{"formula": "Hf₂Zr₂CN₃", "sg": "No. 187", "xc": "r²SCAN", "density of states within about 0.4 eV of the Fermi level [states/eV per atom]": 0.235}
{"formula": "Au₂Ag₇Sn₃", "sg": "No. 38", "xc": "PBEsol", "volume [Å³/atom]": 18.8}